First-principles data

| Crystal | System | Functional | Remark | Initial-state contribution to the In 1s binding energy shift from the average over In atoms in the defect-free film [eV] | In 1s BE shift (initial state only, same atom, defective minus pristine) [eV] |
|---|---|---|---|---|---|
| amorphous InGaZnO4 quenched at 3 K/ps | In atom (bonded to 5 O; 3.98 Å from the defect) at an O vacancy holding one H (charge -1; as H on metal; the missing O was bonded to 1 Ga and 2 Zn; nearest metals Ga at 1.8 Å, Zn at 2.0 Å, Zn at 2.7 Å, Ga at 3.0 Å and Ga at 3.3 Å) | DFT (r2SCAN) | not checked against measurements; a learned potential made the glass; metals trap two of the electrons, and in HSE06 such forms are almost never as stable as charge +1; includes a lasting rearrangement of the glass; without the cell's charged background, about 0.2 eV higher per unit of positive charge; with the core hole its sign may differ | 0.37 | -0.03 |